Computed values

| Compound | Space group | Case | Method | Minimum N–N separation [Å] |
|---|---|---|---|---|
| K4Ta2Sb2O11N | Amm2 | close pair | PBEsol | 2.705 |